DFT results

Crystal, Symmetry, Method, Volume after relaxation with a machine learning potential [A^3/atom], MLIP formation energy (MLIP-relaxed structures) [eV atom⁻¹], Energy relative to competing phases from a machine-learning potential at its own optimized geometries [meV atom⁻¹]
Bi2Ac2IBr, P21/m, "the learned potential PET-MAD, at its own relaxed structure and not DFT's", 38.76, -1.409, 32
tetragonal ThTc2Ge2, I4/mmm, "the learned potential PET-MAD, at its own relaxed structure and not DFT's", 18.69, -0.465, 75
tetragonal Li4VMoP4, P-42m, "the learned potential PET-OMATPES, at its own relaxed structure and not DFT's", 20.86, -0.566, 206
cubic LiPaPt2, Fm-3m, "the learned potential PET-MAD, at its own relaxed structure and not DFT's", 18.52, -0.937, 147
rhombohedral Th2BrF, R3m, "the learned potential PET-MAD, at its own relaxed structure and not DFT's", 26.43, -1.797, 251
cubic PdBe3, Pm-3n, "the learned potential PET-MAD, at its own relaxed structure and not DFT's", 9.95, -0.219, 178
hexagonal LaAu2Hg3, P6/mmm, "the learned potential PET-MAD, at its own relaxed structure and not DFT's", 23.21, -0.278, 178
tetragonal Th2Ni2SnBi, P-4m2, "the learned potential PET-OMATPES, at its own relaxed structure and not DFT's", 23.92, -0.671, 24
Zr11Ga5, Amm2, "the learned potential PET-MAD, at its own relaxed structure and not DFT's", 20.86, -0.458, 70
trigonal Li3H2, P-3m1, "the learned potential PET-MAD, at its own relaxed structure and not DFT's", 10.13, -0.332, 46
rhombohedral ScZrCN, R3m, "the learned potential PET-MAD, at its own relaxed structure and not DFT's", 12.35, -1.489, 115
Bi2CdS4, P-4m2, "the learned potential PET-MAD, at its own relaxed structure and not DFT's", 27.08, -0.412, 124
cubic Mo6IrP, Pm-3, "the learned potential PET-MAD, at its own relaxed structure and not DFT's", 14.79, -0.196, 58
rhombohedral HfTc8Ga, R3m, "the learned potential PET-MAD, at its own relaxed structure and not DFT's", 14.96, -0.101, 124
trigonal Zr2Te3, P3m1, "the learned potential PET-MAD, at its own relaxed structure and not DFT's", 28.87, -1.025, 75
tetragonal BaGaN, P4/nmm, "the learned potential PET-MAD, at its own relaxed structure and not DFT's", 21.88, -0.607, 92